Computed values

We ran r2SCAN+rVV10 on Sn2SeBr2 (space group R-3m) and found that its volume is 30.9 Å³/atom.
When Fe2O(AsO4) (space group C2/m) is calculated with r2SCAN, the largest atomic moment is 3.63 μB, the magnetisation is 0.00 T and the lead of parallel spins over the best other order is -52 meV per magnetic atom.
When YRhPdP2 (space group I-4m2) is calculated with r2SCAN, the density is 7.49 g/cm³, the cohesive energy is 5.15 eV/atom and the states at Fermi level is 0.65 per eV per atom.
We ran HSE06 on Ar2YInF6 (space group Fm-3m) and found that its net magnetic moment is 0.00 μB/atom.
When LuFeF6 (space group R-3) is calculated with HSE06, the band gap by HSE06 is 5.58 eV.
When Hf3Mo2Ga4 (space group P63/mcm) is calculated with r2SCAN, the density is 11.01 g/cm³, the cohesive energy is 5.08 eV/atom and the states at Fermi level is 0.45 per eV per atom.
We ran r2SCAN on Fe3RhO6 (space group Pna21) and found that its formation energy is -1.47 eV/atom.
We ran HSE06+D3 on niobium oxide diiodide (space group C2) and found that its net magnetic moment is 0.00 μB/atom.
When TiTaAlB6 (space group P-6m2) is calculated with PBE, the bulk modulus is 253 GPa.
We ran r2SCAN on ScNbOS2 (space group R-3m) and found that its net magnetic moment is 0.00 μB/atom.
We ran r2SCAN+U on NiInF6 (space group C2) and found that its volume is 12.0 Å³/atom.
When perovskite scandium chromite is calculated with r2SCAN, the formation energy is -3.13 eV/atom.
When Cs2GeI6 (space group Fm-3m) is calculated with r2SCAN, the net magnetic moment is 0.00 μB/atom.
We ran PBEsol, harmonic on BaPa2O6 (space group P4/mmm) and found that its lowest optical phonon at Γ (negative if imaginary) by PBEsol is 73 cm⁻¹, its highest phonon at Γ without the LO shift by PBEsol is 728 cm⁻¹, its lowest phonon among the waves that double the cell (negative if imaginary) by PBEsol is 23 cm⁻¹, its most imaginary phonon (negative, or 0 if there is none) by PBEsol is 0 cm⁻¹, its top of the phonon spectrum by PBEsol is 808 cm⁻¹ and its mean phonon frequency by PBEsol is 256 cm⁻¹.
When MnWBr5 (space group C2/m) is calculated with r2SCAN+U+rVV10, the computed least direct gap is 3.35 eV.
We ran r2SCAN+rVV10 on NaLi2AlF6 (space group P42/n) and found that its formation energy is -3.50 eV/atom.
We ran HSE06 on KMg2Cd2P3 (space group R-3m) and found that its computed band gap is 1.02 eV.
We ran r2SCAN on La2Ni2I (space group P2/m) and found that its density is 6.54 g/cm³, its energy above competing phases is 74 meV/atom, its cohesive energy is 4.39 eV/atom and its states at Fermi level is 0.60 per eV per atom.
We ran r2SCAN on NbNiB (space group P-62m) and found that its density is 8.13 g/cm³, its cohesive energy is 6.28 eV/atom and its states at Fermi level is 0.56 per eV per atom.
When Ag5VS4Br2 (space group Amm2) is calculated with HSE06, the computed band gap is 1.17 eV.
When Li2FeVO4 (space group Pm) is calculated with r2SCAN, the volume is 10.9 Å³/atom.
We ran r2SCAN on rhenium tetrafluoride (space group I4/m) and found that its density is 6.43 g/cm³, its energy above competing phases is 26 meV/atom and its cohesive energy is 4.39 eV/atom. When ReF4 (tetragonal) is measured, the density is 7.49 g/cm³ (298 K).
When Sr2ZnAs2 (space group Pmmn) is calculated with r2SCAN, the volume is 27.1 Å³/atom.
When HfTaV3W (space group P63mc) is calculated with r2SCAN, the formation energy is -0.11 eV/atom.